Relaxed structures from a DFT study of the gas-phase ligand exchange RuOF4 + TiCl4 → RuOClF3 + TiCl3F

They can include metastable forms and fragments. Learned potentials proposed many of the starting structures.

The products' complex (4 Cl, 4 F, 1 O, 1 Ru and 1 Ti atoms, singlet), relaxed in ωB97X-D3(BJ):
11
pbc="F F F"
Ru 0.317 -1.175 0.962
F 1.435 0.167 0.193
F -0.848 0.649 0.695
F -1.283 -1.803 1.584
F -0.47 -1.144 -0.789
O 1.28 -2.43 0.912
Ti -0.265 1.09 -1.079
Cl 0.651 -0.327 2.961
Cl 1.008 0.542 -2.765
Cl 0.369 3.11 -0.671
Cl -2.194 1.32 -2.004

The products' complex (4 Cl, 4 F, 1 O, 1 Ru and 1 Ti atoms, singlet), relaxed in ωB97X-D3(BJ):
11
pbc="F F F"
Ru 1.436 -0.634 0.339
F 1.44 -2.252 1.24
F 2.649 -1.465 -0.725
F -2.869 0.23 0.708
F -0.208 0.294 1.253
O 2.177 0.352 1.342
Ti -1.487 0.727 -0.192
Cl -0.556 -1.616 -0.535
Cl -1.362 2.866 0.154
Cl 1.026 0.842 -1.343
Cl -2.245 0.656 -2.238
